Computed values

Calculations on tetragonal Sc4Ga2N (I4/mmm) with GGA-PBEsol yield a heat of formation of -0.96 eV/atom.

With HSE06, we obtain for tetragonal Ni2CuIn (P4/mmm) (remark: doubtful: it includes the strain energy of another functional's geometry) a heat of formation of -0.09 eV/atom.

Calculations on hexagonal Cs2CdZnP2 (P-6m2) with LDA yield a heat of formation of -0.38 eV/atom.

Calculations on tetragonal InGaAl2Sb4 (I-4) with PET-MAD-S 1.6 (machine-learned potential) yield a heat of formation of -0.24 eV/atom.

With r²SCAN, we obtain for cubic HfZrMo4 (F-43m) a heat of formation of -0.15 eV/atom.

With GGA-PBEsol, we obtain for In4NSbPAs (Cm) a heat of formation of 0.00 eV/atom.

Calculations on BaSr2Mg (P4/mmm) with LDA (remark: doubtful: it includes the strain energy of another functional's geometry) yield a heat of formation of 0.02 eV/atom.

With LDA, we obtain for MnIr3 (P2/m) (remark: doubtful: it includes the strain energy of another functional's geometry) a heat of formation of -0.02 eV/atom.